DFT results

Calculations on RhBa (Pnma, no. 62) with r2SCAN yield a dNN(Rh–Rh) of 2.44 angstrom and a shortest Ba–Rh distance of 3.12 angstrom.